Computed values

## rhombohedral Ga1 Te1 (space group R3m)
HSE06+D3 results
magnetization M: 0.00 μB/atom

## rhombohedral Ag1 Pt3 Sc4 (space group R-3m)
r2SCAN meta-GGA results
magnetization M: 0.00 μB/atom

## tetragonal In1 O4 Zn3 (space group I-42m)
r2SCAN meta-GGA results
magnetization M: 0.00 μB/atom

## orthorhombic O5 P2 (space group Fdd2)
r2SCAN meta-GGA results
magnetization M: 0.00 μB/atom

## AuAsO4 (space group C2/c)
r2SCAN+U results
magnetization M: 0.00 μB/atom

## orthorhombic As5 Th1 Y4 (space group Immm)
r2SCAN meta-GGA results
magnetization M: 0.00 μB/atom

## Na8Sn (space group I4/mmm)
r2SCAN meta-GGA results
magnetization M: 0.00 μB/atom

## monoclinic Cu2 Mg1 Se1 Si1 Te3 (space group Cm)
r2SCAN+rVV10 results
magnetization M: 0.00 μB/atom